{"compound": "VFeO4(001) surface", "space_group": "Cmcm, #63", "system": "half a layer of Fe termination above O", "method": "r2SCAN+U", "surface energy [J/m2]": 0.8}